the SiH/Ir(100) adsorption system was studied in rev-vdW-DF2, where its q$_{Bader}$(ads) equals 0.85 e, its work function shift on adsorption at 1 adsorbate per 1.19 nm² equals -0.15 eV and its maximum harmonic vibrational wavenumber of the adsorbate equals 2124 1/cm.
A C atom (bonded to 3 H and N; the lower in binding energy of 2 such) of gaseous N,N'-dimethylacetamidine (HMe-amd) (isolated-molecule calculation) was studied in all-electron r²SCAN ΔSCF on r²SCAN+rVV10 geometries, where its ΔE$_B$(C 1s) relative to C bound to 4 H in CH$_4$(g) equals 0.00 eV.
Within r2SCAN, the recoil ejection of CuO from the surface of initially clean Cu(111) with 4.6 O atoms added per nm² (kick along the outward normal to the group CuO as a whole with ligands that it shared with its neighbours, which has 9 Cu-Cu and 2 O-Cu bonds to the surface and whose Cu lies 1.10 Å below the highest atom, 0.66 nm² cell at 0 K) is found to have a mean length of its Cu–Cu bonds with the surface prior to the kick of 2.53 Å, a mean O-Cu bond length between it and the substrate before the kick of 1.86 Å, a length of the group's internal Cu-O bond before the kick of 1.86 Å, a Q$_{Bader}$(group) before recoil of -0.67 e, a Bader partial charge on the recoil copper atom before it is kicked of 0.27 e and an average Bader charge on the bonded Cu neighbours prior to recoil of 0.14 e.
Within r²SCAN ΔSCF on r²SCAN+rVV10 geometries, an N atom (in a molecule with no bond to the surface; bonded to 2 H and C) of intact adsorbed aniline on Ru(0001) fully covered with fcc-site H (at a coverage of 0.99/nm²) (remark: its lab check passed, but had no case like this) is found to have a BE(N 1s) relative to the Fermi edge with single-line experimental calibration of 399.01 eV.
Within r²SCAN+rVV10, the reaction CCTBA → CO* + C11H10Co2O5* (dissociative adsorption) on bare TiN(100) (1.16 nm² cell) (remark: not checked against measurements) is found to have a product energy referenced to the separated reactants of -2.75 eV and a best-site reaction energy, separated reactants to product (best of the sites found) of -3.11 eV.
Within r²SCAN+rVV10 on r²SCAN geometries, the recoil ejection of HfF from the surface of rearranged form of bare monoclinic HfO2(001), then modified (O replaced by 2 F: 0.9 per nm²) (kick along the outward normal to the group HfF as a whole with ligands that it shared with its neighbours, which has 5 Hf-O and 1 F-Hf bonds to the surface and whose Hf lies 1.20 Å below the highest atom, 1.06 nm² cell at 0 K) (remark: not checked against measurements) is found to have an unrelaxed removal energy of neutral HfF (all atoms fixed) of 22.77 eV.
Mn on Ga's site next to interstitial N in wurtzite GaN in P63mc (in its lowest form at each charge) was studied in HSE06 (remark: not checked against measurements), where its defect relaxation volume for q = 0 equals 12.0 Å³, its slope of the defect formation energy versus biaxial strain in the (001) plane (tensile positive) for charge state 0 equals -275 meV/%, its strain derivative of the defect formation energy for uniaxial stress along [100] (tensile strain positive), charge state 0, minimum over defect orientations equals -130 meV/% and its rate of change of the formation energy with uniaxial-stress tensile strain along [100], q = 0, highest value over orientations equals -21 meV/%.
Within LAK on r²SCAN geometries, an O atom (bonded to 1 In and 2 Ga; 3.23 Å from the defect) at interstitial H (charge -1; as H on metal; nearest metals Ga at 1.7 Å, In at 1.9 Å, In at 2.4 Å, Ga at 2.9 Å and Ga at 3.4 Å) in In-Ga-O in the amorphous phase (In:Ga at. ratio 1:2) (remark: such values missed their lab check; a learned potential made the glass; usually not the lowest form at this charge) is found to have a ¹⁷O quadrupolar coupling constant C_Q of 4.96 MHz.